Crystal	System	Theory	Remark	Core-level Mo 3d5/2 binding energy (from the Fermi level, calibrated to one measured line) [eV]	Core-level Mo 3d5/2 binding-energy shift (relative to the substrate's own line) [eV]
bare Mo(110)	surface Mo atom (bonded to H and 10 Mo; level with the adsorbate-free surface's top heavy atom; one of 2 alike) beside the adsorbed product of the step SiH4 → SiH3* + H*, coverage 0.89 per nm²	RPBE ΔSCF on r²SCAN+rVV10 geometries	its lab check passed, but had no case like this; the product may have lower forms	227.71	-0.19